First-principles data

ωB97M-V//ωB97X-D3(BJ) gives the gas-phase dissociation Ge(NHMe)4⁺ → Ge(NHMe)3 + NHMe⁺ (rearranged) (remark: not checked against measurements) a dissociation energy at 0 K of 1.66 eV.

r²SCAN predicts that Ta at the coincidence interface of Mo(001) with TiN(001) (one solute atom per 0.79 nm², matched at 8:9 surface cells, rotated by 45°, TiN strained by -0.7% and -0.7%) (remark: this method missed its lab check; an idealized interface, with no sites tried inside the TiN) has a Rice-Wang change in the work of separation per solute atom (negative if embrittling) (solute on the Mo fracture surface) of 0.26 eV and a change in the work of separation per area (solute on the Mo fracture surface) of 0.05 J/m².

r²SCAN+rVV10 predicts that the reaction [C6H3N3]H* + RuO4 → [C6H3N3]ORuO2(OH)* at a full inhibitor layer of benzotriazole (bound by benzotriazole → C6H4N3* + ½ H2; 5.0 per nm²), less one molecule per cell, on bare TiN(100) slab (1.78 nm² surface unit cell) has a reacting H-O distance at the transition state of 1.59 Å, a reacting C-O distance at the transition state of 1.78 Å and a reacting C-H distance at the transition state of 1.15 Å.

r²SCAN gives HfO2 (polar orthorhombic, Pca2_1) co-doped with La on 6.25% and Al on 6.25% of cation sites, with charge-compensating vacancies on 3.12% of the O sublattice (fully relaxed, single Hf28La2Al2O62 SQS) (remark: the polar phase is strongly distorted) a mean static permittivity (at fixed strain) of 25.3, a static permittivity along the long axis a (at fixed strain) of 19.6, a static permittivity along b (at fixed strain) of 25.5 and a static permittivity along the polar axis c (at fixed strain) of 30.7.

ωB97M-V/SMD//B3LYP-D4 with 12 explicit outer waters predicts that the water-solvated anion C2H4NO2⁻ (singlet, protonated at amide N; ligand, in any protonation state: acetohydroxamate) has a mean total intrinsic atomic orbital charge on the outer waters of -0.46 e.

LAK + Landauer transport predicts that Ir substituting for Al at the asymmetric 52.2° grain boundary (3 -4 0)/(2 -11 10) (Σ75) in CsCl-type IrAl (lowest arrangement found, 1.49 antisite atoms per nm²) (remark: the same calculation in r2SCAN missed its lab check on pure metals' clean boundaries; includes any change in the boundary's own structure; a lower structure may exist; may not be converged) has a specific resistance added to the clean boundary's of -0.84 fΩ m².

PBE0-D3(BJ) predicts that gaseous V(NtBu)(OEt)3 has a V-N distance (centre to ligand) of 1.614 Å, a V-O distance (centre to ligand) of 1.767 Å, an intrinsic atomic orbital charge on the central V of 1.38 e and a Bader charge on the central V of 2.19 e.

r²SCAN+rVV10 gives a C atom (bonded to 2 H, O and C; one of 5 alike) of intact adsorbed Ta(OEt)5 on (101) surface of α-cristobalite SiO2 with a single-silanol density of 4.9 nm⁻² (surface coverage 0.61 nm⁻²) a bond length C-H of 1.10 Å, a bond length C-O of 1.41 Å, a bond length C-C of 1.51 Å and a height above the adsorbate-free surface's top heavy atom of 1.5 Å.